First-principles data

Within fully quasi-harmonic phonons in HSE06 (with r²SCAN's k-mesh correction), 2H-CSi (P63mc, no. 186) is found to have a mean linear thermal expansion at 300 K in the full quasi-harmonic approximation by HSE06 of 2.2 10⁻⁶/K. As measured, CSi (α, P63mc) has a linear thermal expansion coefficient of 4.2 10⁻⁶/K (298 to 973 K, pressureless-sintered dense commercial ceramic).
Within fully quasi-harmonic phonons in HSE06+D3 (with r²SCAN's k-mesh correction), AgGaS2 (Pna21) is found to have a mean linear thermal expansion at 300 K in the full quasi-harmonic approximation by HSE06 of 6.5 10⁻⁶/K. As measured, AgGaS2 (chalcopyrite, I-42d) has a linear thermal expansion coefficient of 3.33 10⁻⁶/K (301 K, average over axes, X-ray powder diffraction).
Within fully quasi-harmonic phonons in HSE06 (with r²SCAN's k-mesh correction), calcite-type InBO3 (R-3c) is found to have a mean linear thermal expansion at 300 K in the full quasi-harmonic approximation by HSE06 of 5.2 10⁻⁶/K.
NaCl-type BaO was studied in fully quasi-harmonic phonons in HSE06 (with r²SCAN's k-mesh correction), where its mean linear thermal expansion at 300 K in the full quasi-harmonic approximation by HSE06 equals 19.5 10⁻⁶/K. Measurements on BaO (Fm-3m) find a linear thermal expansion coefficient of 12.8 10⁻⁶/K.